DFT results

GGA-PBE run on orthorhombic ordered Sn0.1Si0.4Ge0.5 (Imm2, orthorhombic), shear strain of +4.5% between the [001] and [100] directions finished: mean distance to the nearest neighbour = 2.435 Å, shortest distance from Si to its first shell of neighbours = 2.415 Å, longest distance from Si to its first shell of neighbours = 2.483 Å
PET-OMat-S (machine-learned potential) run on monoclinic HfWMo2N4 (P2/m, monoclinic) finished: bulk modulus = 317 GPa